Simulation summary

SevenNet-l3i5 (machine-learned potential) gives a V_La⁰ center in MgLa₂GeO₆ (space group R3̄) (30-atom cell, chemical potentials of the pure elements) a ΔE_f of 11.85 eV.
SCAN gives a neutral Ti-on-Ni antisite (site 1 of 4) in Ti3MoNi4Si4 (space group Pm) (24-atom cell, from the pure elements) (remark: doubtful: it includes the strain energy of another functional's geometry) a ΔE_f of 1.52 eV.
HSE predicts that a V_B⁰ center in Cr₅B₂Ge (space group I4/mcm) (32-atom cell, chemical potentials of the pure elements) (remark: doubtful: it includes the strain energy of another functional's geometry) has a ΔE_f of 2.42 eV.
optPBE-vdW predicts that a Mg_Ir⁰ center (6-fold site) in MgIr₂ (space group P6₃/mmc) (iridium-rich, 36 atoms/cell) (remark: doubtful: it includes the strain energy of another functional's geometry) has a ΔE_f of 1.04 eV.